compound  symmetry  case  functional  remark  result  experiment
zinc-blende InP  F-43m  -  PBE+D4  -  speed of sound (longitudinal, polycrystalline) 4.756 km/s; isotropic aggregate VS 2.569 km/s; θD from elastic constants 289.8 K  longitudinal speed of sound 5.16 km/s, transverse speed of sound 3.1 km/s, Debye temperature 420 K (cubic, 300 K)
BaH2 (barium hydride)  Pnma  Y-for-Ba substitution (Y_Ba), site fraction 1/8  hybrid DFT (HSE06)  doubtful  net spin magnetisation per cell 1 μB  -
SnSe (tin selenide)  -  (110) surface slab, ~11 Å thick, outermost Se replaced by S  hybrid DFT (HSE06)  doubtful: the k-mesh, or the interpolation on it, may be too coarse  workfunction 4.03 eV  -
MgZnGe2O6  R3  -  rigid-ion Morse (force field)  -  B0 189 GPa  -
rock-salt ZrN  Fm-3m  neutral Zr vacancy, 32-atom cell, Zr-rich  DFT (r2SCAN)  doubtful  defect formation energy 2.91 eV  -
CdBi2O6  Pmn2_1  -  mBJ  -  harmonic mean of the directional hole effective masses 2.268 m_0  -
GaAlBAs3  P3m1  (11-20) facet, t_film = 5.8 Å  HSE06@PBE  -  electron affinity 4.01 eV  -
WC (tungsten carbide)  P6_3/mmc  (10-10) facet, t_film = 10.1 Å  MACE-MPA-0 (machine-learned potential)  -  γ_surf 3.18 J/m^2  WC (P-6m2): mean surface energy 2.8 J/m²
ordered NaCl0.5Br0.5  R-3m  neutral Na interstitial (Na_i), 28 atoms per supercell  vdW-DF  -  computed widest band gap in the vicinity of the Fermi level 4.396 eV; computed energy separation between the highest filled and lowest empty states 0.000 eV  -
ZrO2 (zirconia)  P4_2/nmc  (100) facet, t_film = 7.2 Å  DFT-PBE  -  ionization potential (IP) 6.01 eV  -
NbBSi2  R3m  (11-20) facet, t_film = 7.8 Å  PET-OMat-S (machine-learned potential)  -  γ_surf 1.28 J/m^2  -
In4AlP3As2  R3m  Zn-for-In substitution (Zn_In) (site 4 of 4), 25% Zn doping  DFT-PBEsol  -  a-axis lattice constant 4.081 Å; c lattice constant 50.09 Å; average nearest-neighbor distance at the 4-coordinate dopant site 2.437 Å; relative change in volume per atom -5.160 %  -